Calculated properties

1. TiAl intermetallic (P3m1, no. 156), hafnium substituting for titanium (site 1 of 5), 1 in 20: GGA-PBEsol density of states within about 0.4 eV of the Fermi energy 0.863 states/eV per atom
2. MgYAu2 intermetallic (P63/mmc, no. 194), indium substituting for magnesium, 1 in 8: AM05 density of states within about 0.4 eV of the Fermi energy 0.534 states/eV per atom
3. Ag9Cu9Al16In2 intermetallic (Cm, no. 8), close pair: HSE06 hybrid DFT density of states within about 0.4 eV of the Fermi energy 0.249 states/eV per atom
4. Y3NiAl3Ge2 (yttrium nickel aluminum germanide) (P31m, no. 157), silicon substituting for germanium, 1 in 6: AM05 density of states within about 0.4 eV of the Fermi energy 0.448 states/eV per atom